First-principles data

According to LDA, a sheet of LiZnCl3 (space group Cmc21) (2 layers) has a cleavage energy of 0.2 J/m².

At the r2SCAN+D3(BJ) level, a sheet of BiSeBr (space group P63mc) (4 layers) shows a cleavage energy of 0.3 J/m².

At the HSE06+D3 level, a sheet of AsSe2 (space group C2/m) (2 layers) shows a cleavage energy of 0.2 J/m².

According to rVV10, an ultrathin sheet of PtSSe (space group C2/m, no. 12) (4 monolayers) has a cleavage energy of 0.5 J/m².

At the HSE06+D3 level, a sheet of Sb6SeTe8 (space group C2/m) (1 layer) shows a cleavage energy of 0.2 J/m².

At the PET-OMat-S+D3(BJ) (machine-learned potential) level, an ultrathin sheet of PS3Zn (space group P-1, no. 2) (2 monolayers) shows a cleavage energy of 0.3 J/m².

At the LDA level, an ultrathin sheet of GeSSeSn (space group P21/m, no. 11) (1L) shows a cleavage energy of 0.4 J/m².

According to rVV10, an ultrathin sheet of tantalum titanium tin selenide (TaTi2Sn2Se10) (space group C2/m, no. 12) (2 monolayers) has a cleavage energy of 0.4 J/m².

At the rVV10 level, an ultrathin sheet of Hf2S5SeSn (space group Cm, no. 8) (2 monolayers) shows a cleavage energy of 0.4 J/m².

According to r2SCAN+D3(BJ), an ultrathin sheet of S4Te2VZr2 (space group Cm, no. 8) (2 monolayers) has a cleavage energy of 0.3 J/m².

At the r2SCAN+D3(BJ) level, an ultrathin sheet of sodium platinum iodide (Na2PtI6) (space group R-3, no. 148) (2 monolayers) shows a cleavage energy of 0.2 J/m².

At the r2SCAN+D3(BJ) level, an ultrathin sheet of NbS4Se2Sn2 (space group C2/m, no. 12) (2 monolayers) shows a cleavage energy of 0.3 J/m².

At the r2SCAN+rVV10 level, an ultrathin sheet of ClCrS (space group Pmmn, no. 59) (2 monolayers) shows a cleavage energy of 0.3 J/m².

According to HSE06+D3, an ultrathin sheet of Hf2Se4Te2Zr (space group Cm, no. 8) (1L) has a cleavage energy of 0.2 J/m².

According to r2SCAN+rVV10, an ultrathin sheet of lead manganese bromide (PbMnBr4) (space group P2/m, no. 10) (1L) has a cleavage energy of 0.2 J/m².

At the r2SCAN+D3(BJ) level, an ultrathin sheet of iridium nickel selenide (IrNi3Se8) (space group P-3m1, no. 164) (1L) shows a cleavage energy of 0.7 J/m².

At the HSE06+D3 level, a sheet of BiIn2Sb3Te9 (space group Cm) (2 layers) shows a cleavage energy of 0.3 J/m².

At the rVV10 level, a sheet of MnNiSTe (space group R3m) (1 layer) shows a cleavage energy of 0.5 J/m².

At the rev-vdW-DF2 level, a sheet of orthorhombic GeS (space group Pnma) (2 layers) shows a cleavage energy of 0.5 J/m².

At the r2SCAN+D3(BJ)+SOC level, an ultrathin sheet of radium gallium bromide (RaGa2Br6) (space group R3, no. 146) (1L) shows a cleavage energy of 0.1 J/m².

At the r2SCAN+D3(BJ) level, an ultrathin sheet of zirconium telluride (ZrTe) (space group P4/nmm, no. 129) (1L) shows a cleavage energy of 0.6 J/m².

At the r2SCAN+rVV10 level, an ultrathin sheet of titanium cobalt selenide (TiCo2Se3) (space group P21/m, no. 11) (2 monolayers) shows a cleavage energy of 0.3 J/m².

At the BEEF-vdW level, an ultrathin sheet of Ge2P2Sr (space group R-3m, no. 166) (1L) shows a cleavage energy of 0.4 J/m².

According to rVV10, a sheet of WSnS4 (space group Pmmn) (1 layer) has a cleavage energy of 0.4 J/m².

At the rev-vdW-DF2 level, an ultrathin sheet of CGeInV (space group R3m, no. 160) (1L) shows a cleavage energy of 0.5 J/m².

According to r2SCAN+D3(BJ), a sheet of HfZrTa2Se8 (space group C2/m) (1 layer) has a cleavage energy of 0.4 J/m².

At the r2SCAN+D3(BJ) level, an ultrathin sheet of CGe (space group P2/m, no. 10) (1L) shows a cleavage energy of 0.4 J/m².

According to rVV10, an ultrathin sheet of Ge2STe (space group Pmc21, no. 26) (2 monolayers) has a cleavage energy of 0.5 J/m².

According to optB88-vdW, a sheet of AgSb2Te4 (space group R-3m) (1 layer) has a cleavage energy of 0.4 J/m².

At the r2SCAN+rVV10 level, an ultrathin sheet of tin platinum selenide (SnPtSe4) (space group C2/m, no. 12) (1L) shows a cleavage energy of 0.3 J/m².

According to r2SCAN+D3(BJ), an ultrathin sheet of titanium tin sulfide (TiSn2S6) (space group P-31m, no. 162) (2 monolayers) has a cleavage energy of 0.3 J/m².

At the HSE06+D3 level, an ultrathin sheet of tin selenide (SnSe2) (space group R-3m, no. 166) (1L) shows a cleavage energy of 0.2 J/m².